- pristine β-Si$_{3}$N$_{4}$(0001), C atom (bonded to 2 H, N and C; C-N 1.50 Å, C-C 1.52 Å) of intact adsorbed Hf(NEtMe)4, coverage 0.67 per nm²: r2SCAN+rVV10 (remark: the surface is metastable, as it has a lower form; partly dissociated, with a bond stretched by over 18%) shortest C–H bond length 1.08 Å, distance from C to its farthest bonded H neighbor 1.09 Å, z coordinate relative to the highest non-hydrogen atom of the slab without adsorbate 1.8 Å
- amorphous SiO2 with 2.1 OSiMe3 and 2.1 OH per nm², surface C atom (bonded to 3 H, and to C of the adsorbate; level with the adsorbate-free surface's top heavy atom) beside reacted CO (turned into C2H3O (with CH3 from the slab, on Si)), coverage 0.69 per nm²: r2SCAN+rVV10 (remark: one small patch, and a learned potential made the glass; the surface is metastable, as it has a lower form; other products may be lower) shortest C–H bond length 1.09 Å, distance from C to its farthest bonded H neighbor 1.10 Å, C–C_ads bond length 1.50 Å
- clean Si(100)-p(2×2) with buckled dimers, C atom (bonded to 3 H and N; one of 4 alike) of intact adsorbed Hf(NEtMe)4, coverage 0.42 per nm²: r2SCAN+rVV10 shortest C–H bond length 1.09 Å, distance from C to its farthest bonded H neighbor 1.10 Å, C-N bond distance 1.46 Å, z coordinate relative to the highest non-hydrogen atom of the slab without adsorbate 4.7 Å
- bare Si$_{0.5}$Ge$_{0.5}$(100) slab with surface dimers buckled in a p(2 × 2) pattern, C atom (in C4H10Ga; bonded to 2 H, C and Ga; one of 2 alike) of reacted GaEt3 (split into C4H10Ga (on Ge) and C2H5 (on Si)), coverage 0.82 per nm²: r2SCAN+rVV10 (remark: one random arrangement of the alloy; other products may be lower) shortest C–H bond length 1.09 Å, distance from C to its farthest bonded H neighbor 1.10 Å, C–C bond length 1.53 Å, C-Ga bond distance 1.97 Å, z coordinate relative to the highest non-hydrogen atom of the slab without adsorbate 2.4 Å